Simulation summary

Within r2SCAN, the fcc Rh Σ17 [001](530) symmetric tilt GB is found to have a r<sub>void</sub>,max (void center to nearest nucleus) of 2.14 Å.
the asymmetric 55.9° tilt grain boundary about [110], (-1 1 11)/(-7 7 5) in bcc Mo was studied in r2SCAN, where its circumradius of the largest empty Delaunay sphere through the nuclei equals 2.20 Å.
Within r2SCAN, the Σ49 (9-14)[11-2] symmetric tilt grain boundary in fcc Cu is found to have a r<sub>void</sub>,max (void center to nearest nucleus) of 2.14 Å.